Simulation summary

formula	system	functional	remark	result
metathesis reaction HfH2I2 + AlH3 → HfH3I + AlH2I in the gas phase	-	ωB97X-D3(BJ)	-	ΔrS(298 K, 1 bar) 13.2 J/(mol K); ΣZPE(products) − ΣZPE(reactants) 0.7 kJ mol⁻¹
Ru(CH2CHCH2)2 + Si2H6 → Ru(CH2CHCH2)2(SiH3)2 (gas phase, oxidative addition)	-	ωB97X-D3(BJ)	-	ΔrS(298 K, 1 bar) -189.1 J/(mol K); ΣZPE(products) − ΣZPE(reactants) 17.7 kJ mol⁻¹
the gas-phase protolysis TiCl4 + HBr → TiBrCl3 + HCl	-	ωB97X-D3(BJ)	-	ΔrS(298 K, 1 bar) 9.6 J/(mol K); ΣZPE(products) − ΣZPE(reactants) 0.8 kJ mol⁻¹
homogeneous gas-phase protolytic reaction between Ti(OH)2F2 and H2O producing Ti(OH)3F and HF	-	ωB97X-D3(BJ)	-	ΔrS(298 K, 1 bar) -20.6 J/(mol K); ΣZPE(products) − ΣZPE(reactants) -2.7 kJ mol⁻¹
the gas-phase ligand exchange MoF5 + BCl3 → MoClF4 + BCl2F	-	ωB97X-D3(BJ)	-	ΔrS(298 K, 1 bar) 2.2 J/(mol K); ΣZPE(products) − ΣZPE(reactants) 2.9 kJ mol⁻¹
the gas-phase abstraction SiH(CH3)3 + CH3 → SiH(CH2)(CH3)2 + CH4	-	ωB97X-D3(BJ)	-	ΔrS(298 K, 1 bar) 9.2 J/(mol K); ΣZPE(products) − ΣZPE(reactants) 3.4 kJ mol⁻¹
the gas-phase oxidative addition Ir(EtCp)(CO) + CH4 → IrH(EtCp)(CH3)(CO)	-	ωB97X-D3(BJ)	-	ΔrS(298 K, 1 bar) -167.0 J/(mol K); ΣZPE(products) − ΣZPE(reactants) 7.6 kJ mol⁻¹
gas-phase ligand exchange Rh(C2H4)2(acac) + GeH4 → RhH(C2H4)2 + GeH3OC(CH3)(CHC(CH3)(O))	acac: acetylacetonate	ωB97X-D3(BJ)	-	ΔrS(298 K, 1 bar) 64.1 J/(mol K); ΣZPE(products) − ΣZPE(reactants) -3.0 kJ mol⁻¹
metathesis reaction SiF4 + GeH4 → SiHF3 + GeH3F in the gas phase	-	ωB97X-D3(BJ)	-	ΔrS(298 K, 1 bar) 29.0 J/(mol K); ΣZPE(products) − ΣZPE(reactants) 2.9 kJ mol⁻¹
metathesis reaction BBr3 + Al(CH3)2Cl → BBr2Cl + Al(CH3)2Br in the gas phase	-	ωB97X-D3(BJ)	-	ΔrS(298 K, 1 bar) 8.2 J/(mol K); ΣZPE(products) − ΣZPE(reactants) 0.7 kJ mol⁻¹
the gas-phase ligand exchange RuF5 + SiCl4 → RuClF4 + SiCl3F	-	ωB97X-D3(BJ)	-	ΔrS(298 K, 1 bar) 8.8 J/(mol K); ΣZPE(products) − ΣZPE(reactants) 0.9 kJ mol⁻¹
gas-phase protolysis Ir(EtCp)(CO)2 + N2H4 → Ir(NH2NH)(CO)2 + EtCpH	EtCpH: 1-ethylcyclopentadiene	ωB97X-D3(BJ)	-	ΔrS(298 K, 1 bar) 16.6 J/(mol K); ΣZPE(products) − ΣZPE(reactants) -1.1 kJ mol⁻¹
homogeneous gas-phase protolytic reaction between Hf(NH2)3I and NH3 producing Hf(NH2)4 and HI	-	ωB97X-D3(BJ)	-	ΔrS(298 K, 1 bar) 7.3 J/(mol K); ΣZPE(products) − ΣZPE(reactants) -15.3 kJ mol⁻¹
the gas-phase protolysis GeCl2F2 + HF → GeClF3 + HCl	-	ωB97X-D3(BJ)	-	ΔrS(298 K, 1 bar) -1.4 J/(mol K); ΣZPE(products) − ΣZPE(reactants) -3.9 kJ mol⁻¹
the gas-phase protolysis HfF4 + (CH3)3CNH2 → Hf((CH3)3CNH)F3 + HF	-	ωB97X-D3(BJ)	-	ΔrS(298 K, 1 bar) -16.3 J/(mol K); ΣZPE(products) − ΣZPE(reactants) -9.2 kJ mol⁻¹
the gas-phase ligand exchange RhH2F4 + SiH4 → RhH3F3 + SiH3F	-	ωB97X-D3(BJ)	a species has a lower, rearranged form; a species is a high-lying quartet, not what would really form	ΔrS(298 K, 1 bar) 19.4 J/(mol K); ΣZPE(products) − ΣZPE(reactants) 9.7 kJ mol⁻¹
gas-phase abstraction MoO2(acac)2 + OH → MoO2(CH3C(O)CHC(CH2)O)(acac) + H2O	acac: acetylacetonate	ωB97X-D3(BJ)	-	ΔrS(298 K, 1 bar) 11.2 J/(mol K); ΣZPE(products) − ΣZPE(reactants) -1.7 kJ mol⁻¹
the gas-phase reaction MoCl5 + Si(OSiH3)3 → MoCl4 + SiCl(OSiH3)3	second reactant: a molecular model of an E′ centre, which is a threefold Si with an unpaired electron; surface modeled: silica	ωB97X-D3(BJ)	-	ΔrS(298 K, 1 bar) -18.1 J/(mol K)
homogeneous gas-phase protolytic reaction between GeCl4 and HN(CH3)2 producing GeCl3N(CH3)2 and HCl	-	ωB97X-D3(BJ)	-	ΔrS(298 K, 1 bar) -7.3 J/(mol K); ΣZPE(products) − ΣZPE(reactants) -11.9 kJ mol⁻¹
the gas-phase abstraction Al(N(CH3)2)3 + Cl → Al(CH3NCH2)(N(CH3)2)2 + HCl	-	ωB97X-D3(BJ)	-	ΔrS(298 K, 1 bar) 44.2 J/(mol K); ΣZPE(products) − ΣZPE(reactants) -18.7 kJ mol⁻¹
homogeneous gas-phase protolytic reaction between SiI2(OCH3)2 and HI producing SiI3OCH3 and CH3OH	-	ωB97X-D3(BJ)	-	ΔrS(298 K, 1 bar) 24.1 J/(mol K); ΣZPE(products) − ΣZPE(reactants) 9.9 kJ mol⁻¹
gas-phase metathesis of Sn(CH3)4 with SiH3N(CH3)2 to form Sn(N(CH3)2)(CH3)3 and SiH3CH3	-	ωB97X-D3(BJ)	-	ΔrS(298 K, 1 bar) -1.1 J/(mol K); ΣZPE(products) − ΣZPE(reactants) -1.8 kJ mol⁻¹
metathesis reaction TiF4 + In(CH3)3 → Ti(CH3)F3 + In(CH3)2F in the gas phase	-	ωB97X-D3(BJ)	-	ΔrS(298 K, 1 bar) 9.9 J/(mol K); ΣZPE(products) − ΣZPE(reactants) -0.7 kJ mol⁻¹
metathesis reaction WOF4 + SiCl4 → WOClF3 + SiCl3F in the gas phase	-	ωB97X-D3(BJ)	-	ΔrS(298 K, 1 bar) 22.6 J/(mol K); ΣZPE(products) − ΣZPE(reactants) 0.7 kJ mol⁻¹